First-principles data

| crystal | system | method | remark | result |
|---|---|---|---|---|
| adsorbate-free anatase TiO₂(101) | ordered monolayer of the thiol C7H8S (R-SH → RS* + H*, R = benzyl, H* on a surface anion), molecular coverage 5.17 nm⁻², 2 per periodic cell | BEEF-vdW on rev-vdW-DF2 geometries | this kind of calculation missed its lab check; such changes were mostly too negative; protons moved, so the layer isn't quite the equation's product | change in work function on coating (the step in the vacuum level, with no band bending) -1.19 eV |
| clean Co(0001) | ordered monolayer of the alkyne C20H38 (R-C≡CH → RCC* + ½ H2, R = octadecyl), molecular coverage 3.81 nm⁻², 1 per periodic cell | optB88-vdW on rev-vdW-DF2 geometries | this kind of calculation missed its lab check; such changes were mostly too negative; noisy by about 0.05 eV | change in work function on coating -1.20 eV |
| bare Al(111) | ordered monolayer of the phosphonic acid C11H25O3P (R-PO(OH)2 → RPO3H* + ½ H2, R = undecyl), 4.84 molecules per nm², 1 per cell | rev-vdW-DF2 | this kind of calculation missed its lab check; such changes were mostly too negative; a thicker slab binds a little more weakly | change in work function on coating -2.05 eV |